Calculated properties

crystal & system & method & remark & result \\
\hline
m-HfO2 & substitutional Pb impurity at the Hf site (Pb_Hf) & G0W0 from r2SCAN + r2SCAN relaxation energies & spin-orbit coupling matters here, and is left out; the host's gap may be too narrow; the carriers probably lie mostly on the host's atoms; not converged with the cell's size; not checked against measurements & trap level Et − Ev (0/2-) 3.09 eV \\
V_O + N near the interface of a-Al2O3 on a-SiO2 & 1.2 angstroms inside the Al2O3 (amorphous) from interface 1 & HISS & one site in one model; a nearby site is lower; a lower state of another sort isn't counted; includes a wider rearrangement of the stack; a lower structure may be missing; not checked against measurements & binding energy Eb referenced to an isolated N atom, positive for a bound state, with the defect charge unchanged at +2 2.77 eV; binding energy Eb referenced to an isolated N atom, positive for a bound state, for the Fermi level at the valence band maximum of amorphous Al2O3 3.11 eV; Eb(N) at EF = midgap of a-Al2O3 (vs. free N atom, Eb > 0 means bound) 4.49 eV \\